Computed values

We ran r2SCAN shifted to the HSE06 gap on KNaMgO2 (C2/c) and found that its absorption threshold for vertical transitions at α = 1 μm⁻¹ is 4.35 eV, its computed absorption onset energy minus bandgap is 0.13 eV, its absorption threshold for vertical transitions at α = 10 μm⁻¹ is 5.18 eV, its absorption coefficient at 589 nm from direct transitions is 0.00 per μm and its ideal solar cell efficiency for a 0.5 μm thick absorber with direct absorption only is 0.0 %.
When orthorhombic Li5SbS3I2 (Pnnm) is calculated with r²SCAN, the Bader volume averaged over Li sites is 4.0 Å³, the Bader volume averaged over Sb sites is 29.1 Å³, the Bader volume averaged over S sites is 37.0 Å³ and the Bader volume averaged over I sites is 53.4 Å³.
When tetragonal Bi8Ni3Y4 (P-4m2) is calculated with r2SCAN+rVV10, the 450 nm reflectance is 46 %, the 550 nm reflectance is 49 %, the 633 nm reflectance is 50 % and the 650 nm reflectance is 53 %.
When cubic In2YCa (Fm-3m) is calculated with r²SCAN, the N(E_F) is 0.48 per eV per atom.